First-principles data

LAK on r2SCAN geometries run on amorphous In-Ga-Zn oxide (In:Ga:Zn = 1:1:2), Ga atom (neighbours O at 1.82, 1.83, 1.85 and 1.91 Å; nearest metal Ga at 2.91 Å; 2.4 Å from the defect) at interstitial H (charge +1; as a hydroxyl; nearest metals Ga at 2.4 Å, Ga at 2.6 Å, In at 2.8 Å, Zn at 3.1 Å and In at 3.3 Å) (remark: such values missed their lab check; a learned potential made the glass) finished: gallium-71 quadrupolar coupling C_Q = 17.4 MHz, quadrupole asymmetry parameter η = 0.08
PBEsol on r2SCAN geometries run on nickel monoaluminide (NiAl) (Pm-3m, no. 221), vacancy-mediated migration of Fe, substituting for Ni, as a complex with a vacant Ni site (remark: not checked against measurements; an upper bound; activation energies built on it missed their lab check) finished: activation energy for migration in three dimensions = 2.95 eV, E_saddle,max (solute hops) − E_min (solute–vacancy pair) = 2.95 eV
rev-vdW-DF2 on r2SCAN+rVV10 geometries run on Si30C10O55H30 supercell representing OSG (SiCOH) with 1 terminal methyl per 3 Si, reaction Si-CH3 + HF → Si-F + CH4 of one molecule with one Si-CH3 bond, representative scissile bond of 1.84 Å, attacked Si center bearing 3 O and 1 C, departing C bearing 3 H and 1 Si, angled 111°, 111° and 111° from that bond (remark: barely checked against measurements; the glass is a bond-switching model; probably about 0.2 eV too low, to judge by coupled cluster on molecules) finished: transition state energy ETS (referenced to the free gas and pristine glass) = 1.38 eV, energy barrier relative to the most stable pre-reaction complex at the bond = 1.90 eV
r2SCAN + Boltzmann transport with a constant mean free path run on B33 AlZr, r²SCAN meta-GGA geometry, axes labelled b, c, a from longest to shortest (remark: not checked against measurements) finished: transverse orbital magnetoresistance Δρ/ρ at Bλ = 100 T nm (averaged over three axes) = 0.80 %, transverse orbital magnetoresistance Δρ/ρ at Bλ = 1000 T nm (averaged over three axes) = 27 %, longitudinal orbital MR (three-axis average, field × mean free path = 100 T nm) = 0.45 %, longitudinal orbital MR (three-axis average, field × mean free path = 1000 T nm) = 11 %
HSE06 + a hydrogenic model with r2SCAN's band mass run on trigonal Te (P3121), P on Te's site (remark: an unsure finite-size correction; spin-orbit coupling matters here, and is left out; this method missed its lab check) finished: (0/-) thermodynamic transition level above the valence band edge = 0.00 eV, (0/-) thermodynamic transition level below the conduction band edge = 0.72 eV
r²SCAN run on a-InGaZnO4 (cooling rate 3 K/ps), In atom (bonded to 4 O and 1 H; to 6 O without the defect; 1.80 Å from the defect) at interstitial H (charge -1; as H on metal; nearest metals Zn at 1.7 Å, In at 1.8 Å, In at 2.8 Å, Ga at 3.3 Å and Zn at 3.5 Å) (remark: not checked against measurements; a learned potential made the glass; usually not the lowest form at this charge; without the cell's charged background, about 0.2 eV higher per unit of positive charge; with the core hole its sign may differ) finished: initial-state In 1s binding energy relative to the average for indium in the defect-free film = 0.43 eV, initial-state In 1s core-level binding energy shift relative to the same atom in the defect-free structure = -0.11 eV
ωB97M-V//ωB97X-D3(BJ) run on gaseous MoEtCl4, name: tetrachloro(ethyl)molybdenum finished: change in cation energy upon geometry optimization from the neutral structure (cation rearranges) = -1.25 eV, E(anion//anion) − E(anion//neutral) = -0.46 eV
RPBE//r2SCAN+rVV10 run on clean Ge(001)-2x1 with its in-plane lattice constant changed by −3.0%, reaction GeH4(g) → GeH3* + H* (dissociative adsorption) at the two atoms of one dimer (bare Ge and bare Ge), surface cell area 2.41 nm² (remark: not checked against measurements) finished: adsorption energy of the reactant before it reacts (negative values mean binding) = 0.07 eV, reaction energy ΔE, separated reactants → product = -0.90 eV
scalar-relativistic r2SCAN run on an isolated pair of neutral Ne and Au atoms, lowest electronic state found, head-on collision, by centre-of-mass energy (remark: not checked against measurements) finished: internuclear separation at closest approach for E = 1000 eV = 0.529 Å, internuclear separation at closest approach for E = 3000 eV = 0.3612 Å
optB88-vdW//rev-vdW-DF2 run on reaction Mo((CH3)3CN)2(N(CH3)2)2* → Mo((CH3)3CN)(N(CH3)2)2* + (CH3)3CN* on Mo(110) precovered with 9.1 O per nm², 1.75 nm² surface supercell (remark: the same calculation in rev-vdW-DF2 missed its lab check on clean surfaces' barriers) finished: activation energy of the reverse reaction from the separately adsorbed products = 2.66 eV, energy of the activated complex relative to the reactant in the gas phase = -2.68 eV
ωB97M-V/SMD//B3LYP-D4 run on fourth transition state in the aqueous cleavage of the Si-O bond of SiF3-OSi(NH2)3 (a cluster model of silicon oxynitride) by water, 3 further explicit waters, in pure water, associative path; at this point: Si-O breaks finished: Si–O(leaving group) Wiberg bond index = 0.16, IAO atomic charge at the Si centre = 2.07 e, IAO-derived partial atomic charge on the O being displaced = -0.89 e
HSE06 run on V_O + S near the interface of a-Al2O3 on a-InGaZnO4, z = 5.1 Å into amorphous Al2O3, with z = 0 at interface 1 (remark: one site in one model) finished: net spin magnetic moment in charge state +2 = 0.00 μB, shortest bond length of the S atom, to O, charge state +2 = 1.644 Å, intrinsic atomic orbital (IAO) partial charge of S in charge state +2 = 0.23 e